Zn₃MgO₄ (R3m, #160) / SevenNet-0 (machine-learned potential) / formation energy: -1.76 eV per atom
β-InSe (P6₃/mmc, #194) / rev-vdW-DF2 / shear modulus (Hill average): 13.47 GPa / Young's modulus (Hill average): 34.43 GPa / elastic constant C11: 60.66 GPa / elastic constant C12: 19.67 GPa / elastic constant C13: 11.47 GPa
WTa₂ (Fmmm, #69), uniaxial strain ε = -0.75% along [100] / PBEsol / longest distance from W to its first shell of neighbours: 2.812 Å / mean transverse strain: 0.285 %
PbSnO2, sheet, +2% uniaxial strain in its plane, at right angles to a shortest lattice vector / PBE (remark: doubtful) / hole mass (harmonic mean over directions): 4.222 m_e
V₂InAgO₆ (P4/mmm, #123), under 4 GPa pressure / PBEsol / change in volume: -1.840 %
CrTiCN (Pmmm), +4.5% shear strain between [010] and [001] / PBE / density of states within about 0.4 eV of the Fermi level: 0.214 states/eV per atom / largest spin moment on one atom: 2.242 μB / energy relative to the unstrained cell: 10.82 meV/atom / shear stress: 8.159 GPa
BiY₄AsO₄ (C2/m, #12), uniaxial strain ε = -1.5% along [010] / PBEsol / longest distance from As to its first shell of neighbours: 3.817 Å / mean transverse strain: 0.521 %
Al₃Cu₂Ag₂ (I4mm, #107) / WC / calculated band gap: 0.00 eV
ZrSSe, 2D form, isotropic in-plane strain of +0.5% / PBEsol (remark: doubtful) / electron affinity: 5.22 eV
TiHfO₄ (Pc, #7), lattice fixed to that of HfZrO₄ / PBE / calculated band gap: 2.84 eV [experiment: TiHfO4 (orthorhombic, Pbcn): optical gap 3.42 eV (film, annealed, indirect allowed transition, XPS Hf:Ti 0.38:0.62, optical absorption)]
tetragonal Ru2Si3 (P-4c2), +1.5% biaxial strain in the (001) plane / HSE06@PBE / calculated band gap: 0.69 eV [experiment: unstrained Ru2Si3 (tetragonal (high-temperature), P-4c2): band gap 0.44 eV (high-temperature phase, from resistivity, resistivity vs temperature)]
RuCoSi2 (P21) / PBE / density of states within about 0.2 eV of the Fermi level: 0.323 states/eV per atom / spin polarisation near the Fermi level: -19.11 % / largest spin moment on one atom: 0.805 μB
CuSO₄ (F4̄3m, #216), under 1.5 GPa pressure / r²SCAN / net magnetic moment: 0.17 μB per atom
Hf3Zr2CN4 (R3m), -1% biaxial strain in the (10-10) plane / MACE-MPA-0 (machine-learned potential) / energy relative to the unstrained cell: 3.803 meV/atom / mean in-plane stress, positive in tension: -5.150 GPa
Ge3S4Se2, sheet / HSE06@PBE (remark: doubtful) / electron affinity: 5.34 eV
MnS2 (Pa-3), spins ferromagnetic / r²SCAN / spin polarisation near the Fermi level: -96.26 % / largest spin moment on one atom: 1.176 μB [experiment: MnS2 (pyrite, Pa-3): ordered moment 5 μB (for Mn)]